Calculations on an interstitial Au atom in Ga1 In1 O4 Zn1 (R3m) (at the chemical-potential limit giving the lowest formation energy, Δμ(Au) = 0 eV (elemental reference)) with r2SCAN with HSE06 band edges (remark: a lower state may be missing; not checked against measurements) yield a formation energy with Fermi level at valence band top (charge +2) of 0.96 eV, a formation energy with Fermi level at valence band top (charge +1) of 1.51 eV and a formation energy with Fermi level in mid gap of 3.03 eV. With r2SCAN+rVV10 with HSE06 band edges, we obtain for Hf incorporated on the Sn sublattice in α-SnO (P4/nmm) (at the chemical-potential limit giving the lowest formation energy, Δμ(Hf) = -5.73 eV, Δμ(Sn) = 0 eV (elemental references)) (remark: an unsure finite-size correction; the defect may not keep this charge in a larger cell; not checked against measurements) a formation energy with Fermi level at valence band top (charge +2) of 3.42 eV. With r2SCAN+rVV10 with HSE06 band edges, we obtain for interstitial N in wurtzite CdS (P63mc) (in the growth that favours it most, with chemical potentials relative to the elements of -1.03 eV for N) (remark: a lower state may be missing; an unsure finite-size correction; not checked against measurements) a formation energy with Fermi level at valence band top (charge +3) of 3.55 eV. Calculations on an interstitial W atom in zircon-type ZrSiO4 (at the chemical-potential limit giving the lowest formation energy, Δμ(W) = 0 eV (elemental reference)) with r2SCAN with HSE06 band edges (remark: a lower state may be missing; an unsure finite-size correction; not checked against measurements) yield a formation energy with Fermi level at valence band top (charge +6) of -9.88 eV, a formation energy with Fermi level at valence band top (charge +5) of -8.54 eV, a formation energy with Fermi level at valence band top (charge +4) of -5.49 eV and a formation energy with Fermi level at valence band top (charge +3) of -3.40 eV. Calculations on Au incorporated on the Si sublattice in 3C-SiC (each chemical potential set to the energy per atom of the pure element) with HSE06 hybrid DFT (remark: not checked against measurements) yield a formation energy with Fermi level at valence band top (charge -2) of 10.61 eV. Calculations on Al incorporated on the In sublattice in c-In2O3 (Wyckoff 8a site with 6 O neighbours, mean distance 2.18 Å, under the most favourable growth conditions, Δμ_Al = -3.66 eV and Δμ_In = -0.02 eV relative to the elemental phases) with r2SCAN with HSE06 band edges + a polaron self-interaction correction (remark: not checked against measurements) yield a formation energy with Fermi level at valence band top (charge +1) of 0.27 eV. With r2SCAN+rVV10 with HSE06 band edges, we obtain for S incorporated on the Se sublattice in 2H-WSe2 (P63/mmc) (at the chemical-potential limit giving the lowest formation energy, Δμ(S) = -0.45 eV, Δμ(Se) = 0 eV (elemental references)) (remark: not checked against measurements) a formation energy with Fermi level at valence band top (charge 0) of 0.01 eV and a formation energy with Fermi level in mid gap of 0.01 eV. With r2SCAN+rVV10 with HSE06 band edges, we obtain for Pt incorporated on the B sublattice in hexagonal BN (at the chemical-potential limit giving the lowest formation energy, Δμ(Pt) = 0 eV, Δμ(B) = -1.77 eV (elemental references)) (remark: not converged with the cell's size; not checked against measurements) a formation energy with Fermi level at valence band top (charge +1) of 5.48 eV, a formation energy with Fermi level at valence band top (charge 0) of 7.35 eV, a formation energy with Fermi level at valence band top (charge -1) of 10.50 eV, a formation energy with Fermi level at valence band top (charge -2) of 14.90 eV and a formation energy with Fermi level in mid gap of 7.35 eV.